When rhombohedral ZnAlSbTe (R3m) (compare: mixture) is calculated with PBEsol against the same mixture relaxed again, the PBEsol energy relative to the mixture of competing phases is 8 meV per atom. We ran PBEsol against the same mixture relaxed again on cubic KMoO₃ (Pm3̄m) (compare: mixture) and found that its PBEsol energy relative to the mixture of competing phases is -28 meV per atom. We ran PBEsol against the same mixture on LiGa2 (P63/mmc) (compare: mixture) and found that its PBEsol energy relative to the mixture of competing phases is -2 meV per atom. We ran PBEsol against the same mixture relaxed again on Li2AuTaTe4 (P-42m) (compare: mixture) and found that its PBEsol energy relative to the mixture of competing phases is 89 meV per atom. We ran PBEsol against the same mixture relaxed again on Ni5O4S (P63/mmc) (compare: mixture) and found that its PBEsol energy relative to the mixture of competing phases is 51 meV per atom. We ran PBEsol against the same mixture relaxed again on rhombohedral Sn₂GeAs₂ (R3̄m) (compare: mixture) and found that its PBEsol energy relative to the mixture of competing phases is 60 meV per atom. When monoclinic NiGeO₃ (P2₁/c) (compare: mixture) is calculated with PBEsol against the same mixture relaxed again, the PBEsol energy relative to the mixture of competing phases is 64 meV per atom. We ran PBEsol against the same mixture on Li2NdAgBi (P4/nmm) (compare: mixture) and found that its PBEsol energy relative to the mixture of competing phases is 12 meV per atom. We ran PBEsol against the same mixture relaxed again on LiSi7B6 (Cmce) (compare: mixture) and found that its PBEsol energy relative to the mixture of competing phases is 48 meV per atom. We ran PBEsol against the same mixture relaxed again on tetragonal K₅Li₂Te₂ (P4/nmm) (compare: mixture) and found that its PBEsol energy relative to the mixture of competing phases is 14 meV per atom. We ran PBEsol against the same mixture relaxed again on orthorhombic Ta₃Al₂ (Cmmm) (compare: mixture) and found that its PBEsol energy relative to the mixture of competing phases is 33 meV per atom. We ran PBEsol against the same mixture relaxed again on rhombohedral KLiLu₂O₄ (R3m) (compare: mixture) and found that its PBEsol energy relative to the mixture of competing phases is 37 meV per atom. We ran PBEsol against the same mixture relaxed again on Co2GaAs (Pmm2) (compare: mixture) and found that its PBEsol energy relative to the mixture of competing phases is -132 meV per atom. We ran PBEsol against the same mixture relaxed again on CaCu2Al (P63/mmc) (compare: mixture) and found that its PBEsol energy relative to the mixture of competing phases is 3 meV per atom. When monoclinic Mg₅Al₆O₁₄ (C2/m) (compare: mixture) is calculated with PBEsol against the same mixture relaxed again, the PBEsol energy relative to the mixture of competing phases is 51 meV per atom. When tetragonal YTaPt₂Sn₂ (I4̄2d) (compare: mixture) is calculated with PBEsol against the same mixture relaxed again, the PBEsol energy relative to the mixture of competing phases is -42 meV per atom. When hexagonal HfMo₃O₈ (P6₃mc) (compare: mixture) is calculated with PBEsol against the same mixture relaxed again, the PBEsol energy relative to the mixture of competing phases is 106 meV per atom. When monoclinic Rb₂NaBiF₆ (P2₁/c) (compare: mixture) is calculated with PBEsol against the same mixture relaxed again, the PBEsol energy relative to the mixture of competing phases is 7 meV per atom. When orthorhombic IrOs₂Te₆ (Pnma) (compare: mixture) is calculated with PBEsol against the same mixture relaxed again, the PBEsol energy relative to the mixture of competing phases is 17 meV per atom. When Y6Bi5Te7 (C222) (compare: mixture) is calculated with PBEsol against the same mixture, the PBEsol energy relative to the mixture of competing phases is 8 meV per atom.